Calculated properties

tetragonal K2AlTlTe4 (#121) by r²SCAN -> calculated minimum direct band gap 1.049 eV
CdZnS2 (P3m1) by r²SCAN -> energy per atom referenced to the P63mc structure 0.68 meV/atom
trigonal CsPbIrH6 (#156) by r²SCAN -> mass per unit volume 6.335 g/cm³, avg. NN distance rNN 1.898 Å, lattice constant a 5.155 Å, cell parameter along the c axis 6.131 Å, Cs-site bond length averaged over the 9 nearest neighbours 3.031 Å
rhombohedral HfCoNiSi3 (#160), -0.5% biaxial strain parallel to (0001) by GGA-PBEsol -> atomic volume 14 Å³/atom